r2SCAN ΔSCF on r2SCAN+rVV10 geometries run on bare m-HfO2(001) surface, surface Hf atom (bonded to 5 O, and to F of the adsorbate; 0.8 Å below the adsorbate-free surface's top heavy atom) beside reacted F2 (split into 2 × F (on Hf)), adsorbate coverage of 0.95 per nm² (remark: its lab check passed, but had no case like this; the surface is metastable, as it has a lower form; its calibration, in a metal, may not carry over; other products may be lower; less sure for a transition metal in a compound) finished: core-level Hf 4f7/2 binding energy (from the vacuum level of the adsorbate-free surface, calibrated to one measured line) = 22.08 eV
DFT (r2SCAN) run on amorphous Ga-Zn-O with Ga:Zn = 1:2, Ga atom (bonded to 4 O; 3.63 Å from the defect) at interstitial H (charge -1; as H on metal; nearest metals Zn at 1.6 Å, Zn at 1.7 Å, Zn at 2.9 Å, Zn at 3.1 Å and Ga at 3.2 Å) (remark: such values missed their lab check; a learned potential made the glass; usually not the lowest form at this charge) finished: quadrupole coupling C_Q of ⁷¹Ga = 5.6 MHz, field-gradient asymmetry η = 0.86
ωB97M-V//r2SCAN+rVV10 run on Si2H6 adsorbed on fluorinated bixbyite Y2O3(111), with 3.1 bridging F per nm², coverage 0.52 per nm², intact (remark: not checked against measurements) finished: adsorption energy (negative if bound) = -0.75 eV
DFT (r2SCAN) run on α-quartz SiO2 [P3221], Al on Si's site next to C on Si's site, net spin 1 μB at charge 0 and 0 μB at charge -1 (remark: one vibration describes it poorly; from an extrapolated curve; such values missed their lab check) finished: Huang Rhys factor (charge 0, from the geometry of charge -1) = 27